Simulation summary

| formula | system | functional | remark | charge state stable throughout the band gap of InAs [e] |
|---|---|---|---|---|
| H interstitial near the interface between Al₂O₃ and In-terminated InAs(001) | 0.9 Å into the amorphous Al2O3 from interface 2, the lower cation-terminated (001) face of InAs against Al2O3, bonded to 1 O at charge +1, bonded to 1 Al at charge -1 | HSE06 hybrid DFT | one site in one model; shallow levels aren't counted; includes a wider rearrangement of the stack | 1 |